## diffusion of the interstitial H along the coincidence interface of tetragonal MoSi2(110) with Ti-terminated TiN(111), commensurate 4:9 interface supercell, rotated 0.1°, TiN strained 0.9%/0.6%
DFT (r2SCAN) results
remark: this method missed its lab check; an idealized interface
ΔE_seg (reference: same defect in bulk MoSi2, negative = segregation favored): -1.34 eV